First-principles data

1. Rb6SeBr2Cl2 (C2/m): r2SCAN+rVV10 volume 42.8 Å³/atom
2. Mg3InSe4 (P-43m): r2SCAN+rVV10 volume 27.9 Å³/atom